Simulation summary

Crystal  Symmetry  Case  Method  Calculated direct band gap [eV]
GeSiO4  P2_1  uniaxial strain ε = +1.5% along [100]  HSEsol  6.437
Sn2OF2  C2/m  -  rev-vdW-DF2  2.564